Computed values

Q: What does optB88-vdW give for the (100) surface of Na2InGaSe4 (I-4) (13.4 Å film) (remark: doubtful: it includes the strain energy of another functional's geometry)?
A: The surface energy is 0.50 J m-2.

Q: What does HSE06 give for La3Ir7Rh2 (R-3m)?
A: The calculated band-gap energy is 0.00 eV.

Q: What does HSE06 give for monoclinic Pd7Pt3(100) surface (C2/m) (thickness t = 6.9 Å) (remark: doubtful)?
A: The electronic density of states near the Fermi level (within about 0.2 eV) is 0.955 states/eV per atom.

Task: estimate the PBEsol result for a neutral Sc-on-Hf antisite in trigonal Hf3N2Sc (P-3m1) (pure-element reservoirs, 36-atom supercell).
Answer: formation enthalpy -0.01 eV

Task: estimate the vdW-DF-C09 result for orthorhombic IrTiV2(110) surface (Ama2) (thickness t = 7.8 Å) (remark: doubtful: it includes the strain energy of another functional's geometry).
Answer: surface energy 3.52 J m-2

Task: estimate the HSE06 result for SnPb3F12 (P4/mmm).
Answer: ρ 4.499 g/cm³, mean nearest-neighbour distance 2.071 angstrom, lattice parameter a 6.322 angstrom, lattice constant c 8.942 angstrom, average bond length from Sn to its 6 closest atoms 1.983 angstrom and average bond length from Pb to its 6 closest atoms 2.319 angstrom

Task: estimate the vdW-DF-C09 result for trigonal CdPb2Se3(10-10) surface (P-3m1) (thickness t = 14.6 Å).
Answer: calculated E_g^dir 1.019 eV

Task: estimate the r²SCAN+D3(BJ) result for a sheet of Li2TeCl6 (P-31m) (1 layer).
Answer: formation energy -1.33 eV atom⁻¹

Task: estimate the r2SCAN result for the (001) surface of Pd3AgZn (C2/m) (7.0 Å film).
Answer: surface energy 1.45 J m-2

Q: What does SevenNet-0 (machine-learned potential) give for hexagonal Al3RhSn2Y3 (P-62m) (remark: without LO-TO splitting)?
A: The ω_max(Γ) is 306 cm-1.

Task: estimate the r2SCAN result for the (110) surface of Pt5Al (P4/mmm) (9.8 Å film).
Answer: mean nearest-neighbour distance 2.631 angstrom, z_max − z_min of the slab's atomic positions 8.292 angstrom and shortest nearest-neighbor distance 2.493 angstrom

Q: What does PET-OMAD-S (machine-learned potential) give for a neutral Sb-on-In antisite in orthorhombic Ca3InNSb2 (Immm) (pure-element reservoirs, 35-atom supercell)?
A: The formation enthalpy is 0.35 eV.